Computed values

According to vdW-DF3-opt1, YPtPdIn (space group P63mc) has a DOS near E_F (about ±0.4 eV) of 0.532 states/eV per atom.